Computed values

r²SCAN run on Pd4GeSi3 (space group R3) finished: electronic DOS in a window of about ±0.4 eV centered on the Fermi energy = 0.342 states/eV per atom
optB88-vdW run on cubic CV finished: electronic DOS in a window of about ±0.4 eV centered on the Fermi energy = 0.552 states/eV per atom